Simulation summary

When HfO6Ti2 (Pbcn) is calculated with HSE06, the computed minimum direct band gap is 4.92 eV, the computed E_g (with SOC) is 4.90 eV, the crystal density is 6.56 g/cm^3 and the formation energy with respect to competing phases is 21 meV/atom. When GaNa3O5Si (Pna21) is calculated with HSE06, the computed minimum direct band gap is 4.86 eV and the computed E_g (with SOC) is 4.86 eV.